[HSE06+D3] C4H6N6O3 [C2/c], at 3 GPa: longest C–neighbour distance in the first coordination sphere = 1.461 Å, relative volume variation = -13.66 %
[r2SCAN] post-aragonite CCaO3, at 8 GPa: longest C–neighbour distance in the first coordination sphere = 1.295 Å, relative volume variation = -8.374 %
[r2SCAN+D3(BJ)] C10H4Cl4N2O2 [C2/c], at 6 GPa: longest C–neighbour distance in the first coordination sphere = 1.457 Å, relative volume variation = -20.23 %
[r2SCAN] C3GeSi7Sn [Cm], (001) in-plane biaxial strain of -1.5%: longest C–neighbour distance in the first coordination sphere = 2.106 Å, ε_⊥ (normal to the (001) plane) = 1.079 %
[r2SCAN] C4Hf2ScV [P2/m], (010) in-plane biaxial strain of -1.5%: longest C–neighbour distance in the first coordination sphere = 2.312 Å, ε_⊥ (normal to the (010) plane) = 0.784 %
[r2SCAN] V3GaC [Cmcm], at 6 GPa: longest C–neighbour distance in the first coordination sphere = 2.012 Å, relative volume variation = -2.878 %
[HSE06+D3] α-CF4, at 2 GPa: longest C–neighbour distance in the first coordination sphere = 1.324 Å, relative volume variation = -14.42 %
[rVV10] C4H4I2ZnN2 [Imma], at 3 GPa: longest C–neighbour distance in the first coordination sphere = 1.086 Å, relative volume variation = -10.59 %
[r2SCAN+D3(BJ)] C4H10N2O4 [P212121]: longest C–neighbour distance in the first coordination sphere = 1.328 Å
[r2SCAN] Al4CO4 [Cmc21], under uniaxial strain of +1% in the [001] direction: longest C–neighbour distance in the first coordination sphere = 1.957 Å, average lateral strain = -0.290 %
[rVV10] C18H12N2Se2 [P-1], at 2 GPa: longest C–neighbour distance in the first coordination sphere = 1.443 Å, relative volume variation = -8.708 %
[r2SCAN+D3(BJ)] C8H8N2O2 [C2/c], at 3 GPa: longest C–neighbour distance in the first coordination sphere = 1.446 Å, relative volume variation = -12.52 %